{"compound": "BaSnZnSb2", "space_group": "Cmc21", "method": "AM05", "remark": "doubtful: it includes the strain energy of another functional's geometry", "formation energy [eV/atom]": -0.44}